## InP (F-43m, #216), Cu_In substitutional defect at a 90° Shockley partial with P core, Burgers vector 1/6⟨112⟩, line along ⟨110⟩, glide plane (111), core structure: glide set, with the double-period reconstruction, one defect per 16.7 Å of line
r²SCAN results
remark: this method missed its lab check in Si; includes the potential of a charged line, which depends on the cell
E_b to the dislocation (q = -2, E_b > 0 attractive): 0.88 eV

## AlAs (F-43m, #216), Be_Al substitutional defect at a 90° Shockley partial with As core, Burgers vector 1/6⟨112⟩, line along ⟨110⟩, glide plane (111), core structure: glide set, with the double-period reconstruction, one defect per 16.1 Å of line
r²SCAN results
remark: this method missed its lab check in Si; includes the potential of a charged line, which depends on the cell
dislocation binding energy for a Fermi level 0.78 eV above the valence band maximum, positive if attractive: 0.55 eV
dislocation binding energy for a Fermi level 1.18 eV above the valence band maximum, positive if attractive: 0.55 eV

## ZnO (P6_3mc, #186), Cu_Zn at an (a+c)-type threading mixed dislocation, 1/3⟨11-23⟩(1-100) slip system, dislocation line along [0001], lowest-energy core configuration found, 1 defect per 10.4 Å of dislocation length
HSE06 on r2SCAN geometries results
remark: the same calculation in r2SCAN missed its lab check in Si; may not be converged with the cell's size
dislocation binding energy for a Fermi level 0.14 eV above the valence band maximum, positive if attractive: 0.86 eV
dislocation binding energy for a Fermi level 2.45 eV above the valence band maximum, positive if attractive: 0.86 eV

## GaAs (F-43m, #216), Ga-site Cr at a perfect 60° dislocation with Ga core, Burgers vector 1/2⟨110⟩, line along ⟨110⟩, glide plane (111), core structure: glide set, with a 5/7 ring and a single period, one defect per 16.0 Å of line
r²SCAN results
remark: this method missed its lab check in Si
E_b to the dislocation (q = 0, E_b > 0 attractive): 0.62 eV

## SiC (P6_3mc, #186), C-site Cl at the C-core Frank partial dislocation of vacancy character, 4H polytype, b = 1/4[0001], ξ along ⟨11-20⟩, faulted (0001) plane, lowest-energy core among those searched, 12.3 Å line length per defect
HSE06 on r2SCAN geometries results
remark: the same calculation in r2SCAN missed its lab check in Si
dislocation binding energy for a Fermi level 0.74 eV above the valence band maximum, positive if attractive: 1.10 eV
dislocation binding energy for a Fermi level 2.27 eV above the valence band maximum, positive if attractive: 4.76 eV

## Mo (Im-3m, #229), Fe substituting for Mo at a ⟨100⟩ edge dislocation, Burgers vector b = ⟨100⟩, ξ = ⟨011⟩, glide on (011), linear defect density of 1 per 8.9 Å
RPBE on PBEsol geometries results
remark: the same calculation in r2SCAN missed its lab check in other metals
binding energy to the dislocation (positive = attractive): 1.34 eV

## Pt (Fm-3m, #225), Ar_Pt at the 60° 1/2⟨110⟩ dislocation, slip vector 1/2⟨110⟩ on (111), line sense along ⟨110⟩, one defect per 8.3 Å of dislocation length
RPBE on PBEsol geometries results
remark: the same calculation in r2SCAN missed its lab check in other metals
binding energy to the dislocation (positive = attractive): 1.82 eV

## Ge (Fd-3m, #227), Ti replacing Ge at a full screw dislocation, Burgers vector 1/2⟨110⟩, line along ⟨110⟩, core structure: glide set, reconstructed with a double period, one defect per 16.1 Å of line
r²SCAN results
remark: this method missed its lab check in Si; the clean core has a lower form, which was corrected for
E_b to the dislocation (q = 0, E_b > 0 attractive): 1.10 eV
E_b to the dislocation (q = -1, E_b > 0 attractive): 1.33 eV